1. Ge2BiSbTe5 (Cm), (010) surface, 12.1 Å film: DFT-PBE (remark: doubtful: it includes the strain energy of another functional's geometry) surface energy 0.10 J/m2
2. Cu2ZrP2 (0001) surface (No. 164), slab thickness = 6.1 Å: DFT-PBEsol surface energy 0.82 J/m2